Si-doped polar orthorhombic HfO₂ (Pca2₁) with Si on 9.38% of cation sites, stress-free, one quasi-random Hf29Si3O64 cell, single domain, axis 1 the long one and 3 along the polarization as counted from fluorite by DFT (LDA) (remark: not checked against measurements) => piezoelectric constant e33 -2.25 C/m², piezoelectric constant e31 -1.97 C/m², piezoelectric constant e32 -1.53 C/m², piezoelectric constant e15 -0.63 C/m², piezoelectric constant e24 1.31 C/m²
wurtzite AlN with Ga on 66.7% of the cation sites, stress-free, one quasi-random Ga32Al16N48 cell, single domain by DFT (r2SCAN) (remark: not checked against measurements) => piezoelectric constant e33 0.91 C/m², piezoelectric constant e31 -0.46 C/m², piezoelectric constant e15 -0.31 C/m², piezoelectric constant e31,f of a clamped film -0.68 C/m²
wurtzite-type GaN with calcium substituted on 16.7% and tantalum on 8.33% of the cation sites, stress-free, one quasi-random Ga36Ca8Ta4N48 cell, single domain by DFT (LDA) (remark: not checked against measurements) => piezoelectric constant e33 1.16 C/m², piezoelectric constant e31 -0.47 C/m², piezoelectric constant e15 -0.33 C/m², piezoelectric constant e31,f of a clamped film -0.98 C/m²
ZrO₂ in the polar orthorhombic Pca2_1 structure doped with Si at 3.12% of cation sites and containing uncompensated O vacancies at 3.12% of O sites, stress-free, one quasi-random Zr31SiO62 cell, single domain, axis 1 the long one and 3 along the polarization as counted from fluorite by DFT (LDA) (remark: not checked against measurements) => piezoelectric constant e33 -2.18 C/m², piezoelectric constant e31 -0.96 C/m², piezoelectric constant e32 -1.45 C/m², piezoelectric constant e15 -0.12 C/m², piezoelectric constant e24 0.84 C/m²
wz-AlN with a cation-site Y concentration of 33.3%, (0001) film at +2% biaxial strain, one quasi-random Al32Y16N48 cell, single domain by DFT (r2SCAN) (remark: not checked against measurements) => piezoelectric constant e33 2.32 C/m², piezoelectric constant e31 -0.65 C/m², piezoelectric constant e15 -0.25 C/m², piezoelectric constant e31,f of a clamped film -1.90 C/m²
polar orthorhombic ZrO₂ (space group 29) with cation-site Pr at 6.25% and compensating O vacancies on 1.56% of the O sublattice, stress-free, one quasi-random Zr30Pr2O63 cell, single domain, axis 1 the long one and 3 along the polarization as counted from fluorite by hybrid DFT (HSE06) (remark: not checked against measurements) => piezoelectric constant e33 -1.43 C/m², piezoelectric constant e31 -1.91 C/m², piezoelectric constant e32 -1.80 C/m², piezoelectric constant e15 -0.37 C/m², piezoelectric constant e24 0.60 C/m²
polar orthorhombic (Pca21) ZrO2 with Y on 12.5% of the cation sites and compensating vacancies on 3.12% of the O sites, (111) film at 0% biaxial strain, one quasi-random Zr28Y4O62 cell, single domain, axis 1 the long one and 3 along the polarization as counted from fluorite by DFT (LDA) (remark: not checked against measurements; a more distorted form of the stress-free polar phase is lower) => piezoelectric constant e33 -0.79 C/m², piezoelectric constant e31 1.50 C/m², piezoelectric constant e32 -1.00 C/m², piezoelectric constant e15 0.18 C/m², piezoelectric constant e24 0.94 C/m²
polar orthorhombic (Pca21) ZrO2 with Sc on 3.12% of the cation sites and V on 3.12% of the cation sites, stress-free, one quasi-random Zr30ScVO64 cell, single domain, axis 1 the long one and 3 along the polarization as counted from fluorite by DFT (LDA) (remark: not checked against measurements) => piezoelectric constant e33 -1.85 C/m², piezoelectric constant e31 -1.76 C/m², piezoelectric constant e32 -1.99 C/m², piezoelectric constant e15 -0.22 C/m², piezoelectric constant e24 0.75 C/m²